With PBE0-D3(BJ)/SMD//B3LYP-D4, we obtain for the aqueous cleavage of the Ti-N bond of Ti(OH)3-NH2 (a cluster model of the oxidised surface of a nitride of Ti) by HF2⁻ (3 further explicit waters, etchant at 1 mol/L, a path on which the metal first binds the new group) (remark: this method missed its lab check; includes the metal's uptake of water; the metal may hold too few waters) a ΔGRC relative to isolated reactants (T = 25 °C) of -0.3 kJ/mol, a relative free energy ΔG of IM1 at 25 °C (bond still intact, new ligand other than water at the metal centre, separated reactants taken as zero) of -27.8 kJ/mol and a ΔG‡(TS2) with respect to the separated reactants for Ti–F bond formation at 25 °C of -16.1 kJ/mol. With optB88-vdW//rev-vdW-DF2, we obtain for the reaction HI* + O* → OH* + I* on Al-terminated NiAl(100) (remark: the same calculation in rev-vdW-DF2 missed its lab check; probably too high; no saddle, as the path falls straight to the products; the top lies below the separated reactants or products) an energy of the highest point on the proposed path relative to the reactants adsorbed separately of -0.17 eV. Calculations on substitutional Mn (on Si) at the (101) twin interface in Strukturbericht C54 TiSi₂ (2.49 solute atoms per square nanometre, a-axis shortest, c-axis longest) with PBEsol + Landauer transport (remark: the same calculation in r2SCAN missed its lab check on pure metals' clean boundaries; what a magnetic solute adds depends strongly on the functional; may not be converged) yield a spin-up specific resistance of 1.81 fΩ m² and an AR_↓ of 3.14 fΩ m². Calculations on (Mg, Sn)-codoped w-GaN with Mg on 16.7% and Sn on 16.7% of cation sites (0 GPa, one Ga₃₂Mg₈Sn₈N₄₈ quasirandom supercell, spatially uniform +P to −P switching through P6_3/mmc) with r2SCAN+rVV10 yield a V/N_cation at the transition state of 23.41 Å³, a ratio of lattice constants c/a at the transition state of 1.364 and a theoretical bandgap (at the transition state) of 0.97 eV. With r2SCAN, we obtain for an O atom (of a hydroxyl; neighbours Ga at 1.88 Å (which has 4 O), Zn at 2.15 Å (5 O), In at 2.32 Å (6 O); H at 1.023 Å; 1.02 Å from the defect) at interstitial H (charge +1; as a hydroxyl; nearest metals In at 2.5 Å, Ga at 2.6 Å, Zn at 2.6 Å, In at 2.6 Å and In at 2.7 Å) in amorphous indium gallium zinc oxide with an atomic ratio of In:Ga:Zn = 3:1:1 (remark: not checked against measurements; a learned potential made the glass; without the cell's charged background, about 0.2 eV higher per unit of positive charge; with the core hole its sign may differ) an initial-state ΔBE(O 1s) vs. the O mean in the defect-free film of 0.57 eV and an initial-state ΔBE(O 1s) vs. the same atom without the defect of 0.73 eV. Calculations on an O atom (bonded to 1 In and 2 Zn at 1.91 to 2.08 Å) in amorphous In-Zn mixed oxide with a molar In-to-Zn ratio of 2:1 (melt-quench model no. 8, without defects) with HSE06 on r2SCAN geometries (remark: such values missed their lab check; a learned potential made the glass) yield a C_Q(¹⁷O) of 5.56 MHz. Calculations on gaseous RuO2Br2 (name: dibromodioxoruthenium) with binary-encounter-Bethe (BEB) theory on G0W0 levels//ωB97X-D3(BJ) (remark: not checked against measurements) yield a kiz (Maxwellian, Te = 2 eV) of 3.6e-16 m³/s, a kiz (Maxwellian, Te = 3 eV) of 3.2e-15 m³/s, a kiz (Maxwellian, Te = 5 eV) of 2.1e-14 m³/s and a kiz (Maxwellian, Te = 10 eV) of 1.1e-13 m³/s. Calculations on the surface reaction CH₃CH(CH₃)OH* → CH₃CH(CH₃)O* + H* on the (111) face of iridium at an initial methylcyclopentadienyl (MeCp) coverage of 1.9 nm⁻² (1.61 nm² surface supercell) with rev-vdW-DF2 yield a r(O···H) of the scissile bond in the transition structure of 1.43 Å, a magnitude of the imaginary frequency at the transition state in the rigid-slab approximation of 900 1/cm, a net adsorbate charge at the transition state from Bader analysis of -0.25 e and a zero-point energy correction to the forward activation energy of -0.18 eV. With PBEsol ΔSCF on HSE06 geometries, we obtain for an O atom (bonded to 1 B at 1.35 Å and 1 Si at 1.67 Å with an angle of 136°; bonded to the added B; 0.3 Å into the Si from the Si/SiO2 interface at the channel's lower face) at a Si dangling bond (backed by two Si and one O) with B in place of the Si (charge 0; 1.0 Å into the Si from the Si/SiO2 interface at the channel's lower face) in a stack of La-doped HfO₂/SiO₂ bilayer on the Si(001) substrate (remark: atoms' shifts narrowly missed their lab check; one small model of the interface; includes this model's interface dipole) an O 1s BE shift vs. the mean BE inside defect-free a-SiO₂ on the channel's top surface of -0.76 eV, an initial-state part of the O 1s shift relative to the mean line inside the amorphous SiO₂ on the channel's upper face without the defect of 0.40 eV and a screening contribution to the O 1s CLS vs. the mean line in defect-free amorphous SiO₂ on the upper face of the channel of -1.16 eV. With HSE06, we obtain for In on Al's site in Ga7AlAs8 [F-43m] (an ordered alloy) a sole stable charge state of 0.00 e. With binary-encounter-Bethe (BEB) theory on G0W0 levels//ωB97X-D3(BJ), we obtain for gaseous In(tBu)2 (name: bis(tert-butyl)indium) (remark: not checked against measurements) a total electron impact ionisation cross-section at 50 eV of 28.3 Å², a total electron impact ionisation cross-section at 70 eV of 29.5 Å², a total electron impact ionisation cross-section at 100 eV of 28.4 Å², a total electron impact ionisation cross-section at 200 eV of 22.4 Å², a total electron impact ionisation cross-section at 500 eV of 13.1 Å² and a total electron impact ionisation cross-section at 1000 eV of 7.95 Å². Calculations on vacancy-mediated migration of Rh in TiN [Fm3̄m, No. 225] (at a N lattice site with a paired N vacancy, rich limits bounded by the pure elements or by spontaneously forming vacancies, no competing compounds included) with RPBE on r2SCAN geometries (remark: the same calculation in r2SCAN missed its lab check; diffusion in real samples may be far faster) yield a diffusion activation energy at the equilibrium vacancy concentration under Ti-rich conditions of 2.94 eV and a diffusion activation energy at the equilibrium vacancy concentration under N-rich conditions of 4.71 eV. With r2SCAN+rVV10 on rev-vdW-DF2 geometries, we obtain for an ordered monolayer of the phosphonic acid C7H9O3P (R-PO(OH)2 → RPO3H* + H*, R = benzyl, H* on a surface anion) on pristine (1̄11) facet of monoclinic-phase ZrO₂ (packing density 2.25 molecules/nm², 1 per supercell) (remark: this kind of calculation missed its lab check; such changes were mostly too negative; protons moved, so the layer isn't quite the equation's product) a Φ_coated − Φ_uncoated (step in E_vac at zero band bending) of -0.61 eV. With rev-vdW-DF2, we obtain for decomposition of AlCl₃* to AlCl₂* + Cl* on Al/Sc-terminated Al₃Sc(111) preloaded with 3.0 (Cp)/nm² (2.03 nm² surface supercell) (remark: the saddle has no imaginary mode on a rigid slab; the surface itself rearranges; may include a further rebuilding of the surface) a r(Al···Cl) of the scissile bond in the transition structure of 2.36 Å, a net adsorbate charge at the transition state from Bader analysis of -1.15 e and a zero-point energy correction to the forward activation energy of -0.01 eV. With optB88-vdW//rev-vdW-DF2, we obtain for the reaction Rh(acac)(cod)* → Rh(cod)* + acac* on Rh(211) precovered with 7.9 NH per nm² (1.78 nm² cell, acac: acetylacetonate, cod: 1,5-cyclooctadiene) (remark: the same calculation in rev-vdW-DF2 missed its lab check on clean surfaces' barriers; any barrier to entering the layer is left out) a transition-state energy referenced to the vapor-phase reactant of -0.66 eV. Calculations on loss of CH₃ from adsorbed AlH(CH₃)₂, giving AlH(CH₃)* and CH₃*, on Al-terminated RuAl(100) already carrying 11.2 CO per nm² (1.07 nm² surface supercell) with optB88-vdW//rev-vdW-DF2 (remark: the same calculation in rev-vdW-DF2 missed its lab check on clean surfaces' barriers; the layer rearranges into a higher form than its reference, and a lower one may exist; the barrier may be too low, as DFT didn't follow the whole path; it binds differently on the clean surface) yield a transition-state energy relative to that on the clean surface, both referenced to the gas phase of 3.00 eV. With r2SCAN, we obtain for amorphous indium gallium zinc oxide (In:Ga:Zn = 2:1:2 in atomic ratio) with interstitial oxygen (site that relaxes to a peroxide ion in charge state 0, with one O bonded to Ga at 2.12 Å and In at 2.23 Å and the second O to Ga at 1.94 Å and Zn at 1.97 Å) (remark: a learned potential made the glass; not checked against measurements, and a related check on crystals missed; a single hole may be bound too weakly; one site in one model; includes a lasting rearrangement of the glass) a U_eff of -0.25 eV. Calculations on calcium at the coincidence-lattice interface of copper (111) with the nitrogen-terminated (111) face of TiN (solute replacing Cu, d = 0.7 Å from the interface plane, solute density 1/0.66 nm⁻², coincidence cell 4:3, twist 30°, ε(TiN) = -2.4%, -2.4%) with r2SCAN (remark: not checked against measurements; an idealized interface, with no sites tried inside the TiN; may depend strongly on the coverage; the two sides sheared, so it depends on the coverage) yield an energy of the segregated solute minus that of the solute on a substitutional site in bulk Cu of -1.96 eV. Calculations on O-site C next to Al-site Si in alpha-Al₂O₃ [R3̄c, No. 167] (charge +2, spin 1/2, about C1 symmetry, nucleus: O with 4 Al at 1.86 to 2.12 Å, 2.53 Å from the atom with the most spin) with HSE06 yield a ¹⁷O HFC principal value Aii (lowest in magnitude) of -14.0 MHz, a ¹⁷O principal hyperfine coupling constant (middle by magnitude) of -14.1 MHz, a ¹⁷O A-tensor eigenvalue of largest magnitude of -40.8 MHz and a core correction A1c to the ¹⁷O Fermi-contact hyperfine coupling of 6.88 MHz. Calculations on Si-site Al next to C-site F in 4H-SiC (4H polytype, +2 charge state, at the C site with 4 Si neighbors at 1.89 Å and the Si site with 4 C neighbors at 1.89–1.90 Å) with r2SCAN yield a Bader charge of one Si atom 3.0 Å from the defect center of 2.67 e, a Bader charge of one C atom 3.1 Å from the defect center of -2.73 e, a Bader charge of one C atom 3.2 Å from the defect center of -2.73 e, an average net Bader charge of 2 carbon atoms at a distance of 3.3 Å from the defect centre of -2.72 e, a Bader charge of one C atom 3.4 Å from the defect center of -2.74 e and an average net Bader charge of 2 silicon atoms at a distance of 3.6 Å from the defect centre of 2.75 e. With DD-PBE0 on HSE06 geometries, we obtain for Hf-site Mg next to Hf-site Sc in monoclinic HfO₂ [P2₁/c, No. 14] (charge 0, spin 1/2, about C1 symmetry, nucleus: Hf with 7 O at 2.03 to 2.30 Å, 2.3 Å from the atom with the most spin) (remark: the isotropic part lacks core polarization) a ¹⁷⁷Hf isotropic hyperfine parameter a_iso of -5.54 MHz and a ¹⁷⁷Hf dipolar HFC A_dip (A∥ = A_iso + 2A_dip) of 0.68 MHz. With r2SCAN with half a core hole, we obtain for an O atom (neighbours Zn at 1.90 Å (which has 4 O), Zn at 2.01 Å (4 O), Zn at 2.03 Å (4 O), In at 2.29 Å (5 O); 3.36 Å from the defect) at an O vacancy (charge +2; the missing O was bonded to 2 In and 2 Zn; nearest metals In at 2.1 Å, Zn at 2.4 Å, In at 2.6 Å, Zn at 2.8 Å and Zn at 2.8 Å) in amorphous In-Ga-Zn oxide (In:Ga:Zn = 5:1:3) (1 eV broadening, energy scale calibrated to ZnO's measured peak) (remark: not checked against measurements; a learned potential made the glass; includes a lasting rearrangement of the glass) a cross section at the 1st of 4 maxima in the O K-edge NEXAFS spectrum of 1.20 Mb, an absolute height of the 2nd of 4 peaks in the oxygen K-edge absorption spectrum of 0.96 Mb, an O K-edge absorption cross section at the 3rd of 4 peaks of 0.60 Mb and a σ_peak (O K-edge, peak 4 of 4) of 0.46 Mb. With RPBE//rev-vdW-DF2, we obtain for the conversion of surface-bound HCOOH to surface-bound COOH and one H adatom on Ru(101̄5) with acac preadsorbed at an areal density of 1.8 nm⁻² (1.69 nm² cell, acac: acetylacetonate) (remark: the saddle is mainly another motion than the bond's breaking) an activation barrier relative to the adsorbed reactant of 0.10 eV and a reverse activation energy relative to the separately adsorbed products of 0.93 eV. Calculations on the gas-phase ligand exchange MoH2Cp2 + Al(N(CH3)2)3 → MoH(N(CH3)2)Cp2 + AlH(N(CH3)2)2 with r2SCAN-D4//ωB97X-D3(BJ) (remark: not checked against measurements; the saddle lies below the separated products) yield an activation enthalpy at 298 K relative to the separated reactants on the singlet surface of 91.2 kJ/mol. With r2SCAN+rVV10, we obtain for one NO molecule in normal-density SiO₂ continuous random network generated by bond switching (at one cell's bottleneck, in a ring of 7 Si and 7 O atoms, centred 2.3 Å from the nearest atom of the undisturbed glass, closest contact N to O 2.52 Å) (remark: not checked against measurements; the glass is a bond-switching model; the search can miss sites where the gas takes an electron or reacts) an activation energy for permeation, from the gas phase to the top of the easiest path through the glass of 0.68 eV, a diffusion energy barrier ΔE_diff (top of the easiest pathway through the glass, with the lowest-energy site as zero) of 1.01 eV and a ZPE correction to the activation energy of permeation of 0.06 eV. Calculations on interstitial F in the Pd(111) subsurface (fluorine overlayer of 10.1 atoms/nm² (6 per cell), most loosely bound atom at its most stable interstitial site within a depth of 2.15 Å, others left adsorbed) with RPBE on rescaled rev-vdW-DF2 geometries (remark: the same calculation in rev-vdW-DF2 missed its lab check on pure metals; a host atom moved far off its site; metastable, as a structure with a displaced host atom lies lower; reference state: metastable, as a structure with a displaced host atom lies lower) yield a ΔE vs. F(ads) of 0.39 eV. With r2SCAN, we obtain for InAlP₂ (P-4m2) with a substitutional Zn concentration of 6.8×10²⁰/cm³ (6.25% of In lattice sites) (ordered alloy phase, periodic dopants in the neutral charge state, undoped r2SCAN lattice vectors, spin-orbit effects omitted) (remark: not checked against measurements) a dopant-induced VB edge shift (host-core reference) of 0.071 eV, an unfolded spectral weight of the valence band maximum of 98 %, a Zn contribution to the valence band maximum of 2.2 %, a shift of the conduction band minimum on doping, referenced to the host atomic cores of 0.064 eV, a Bloch spectral weight of the CB edge of 100 % and an atom-projected weight of Zn at the conduction band edge EC of 1.2 %. Calculations on hexagonal 2H-MoTe₂ (P63/mmc) with Mo sites 4.17% occupied by Ru (5.4×10²⁰ dopants/cm³) (layered bulk, q = 0 dopants in a periodic supercell, cell fixed at the host r2SCAN+rVV10 lattice, dopant site mm2, spin-orbit coupling not included) with TASK on r2SCAN+rVV10 geometries (remark: not checked against measurements; another form is close in energy, and other methods may prefer it; one dopant per cell can't show mixed charge states) yield a number of free charge carriers in the host bands per impurity atom of 0.00. With r2SCAN+rVV10//rev-vdW-DF2, we obtain for SiCl₄* dissociation to SiCl₃* + Cl* over Si-precovered, Si-terminated Mo₃Si(110) (8.9 adatoms/nm²) (1.35 nm² surface supercell) (remark: the same calculation in rev-vdW-DF2 missed its lab check on clean surfaces' barriers; the clean surface's value is doubtful; it binds differently on the clean surface) a transition-state energy relative to that on the clean surface, both referenced to the gas phase of 0.85 eV. Calculations on Ga-site Nb in GaInZnO₄ [R3m, No. 160] (ordered structure, charge state +2, phonon-carrier scattering neglected, defect concentration 1×10²⁰ cm⁻³, directionally averaged) with PBEsol (partly with r2SCAN force constants) + T-matrix and Boltzmann transport (remark: the same calculation in r2SCAN missed its lab check on dopants that give free carriers; the defect's scattering is probably a little low; the real, disordered material conducts heat much less well; probably a little high, from the phonon mesh) yield a reduction in lattice thermal conductivity at room temperature of 10 %. Calculations on the aqueous cleavage of the Si-Si bond of Si(OH)-Si at a corner of a ten-atom cage cut from silicon and capped with H, as on a (111) face (a cluster model of silicon) by OH⁻ (3 further explicit waters, etchant at 1 mol/L, associative path) with ωB97M-V/SMD//B3LYP-D4 (remark: this method missed its lab check) yield a gas-phase electronic component of the free-energy barrier at 25 °C of 30.1 kJ/mol, an implicit solvation term in ΔG‡ (25 °C) of 19.5 kJ/mol, a ΔZPE‡ at 25 °C of -0.2 kJ/mol, a thermal enthalpy contribution to the Gibbs free energy of activation at 25 °C of -5.0 kJ/mol and a -TΔS term in the Gibbs free energy barrier at 25 °C of 13.3 kJ/mol. With RPBE on r2SCAN geometries, we obtain for vacancy-mediated migration of Zn in Al₃Ni₂ [P3̄m1, No. 164] (at a Ni lattice site with a paired Ni vacancy, rich limits bounded by the pure elements or by spontaneously forming vacancies, no competing compounds included) (remark: the same calculation in r2SCAN missed its lab check; an upper bound; diffusion in real samples may be far faster) a diffusion activation energy at the equilibrium vacancy concentration under Ni-rich conditions of 4.44 eV and a diffusion activation energy at the equilibrium vacancy concentration under Al-rich conditions of 2.95 eV.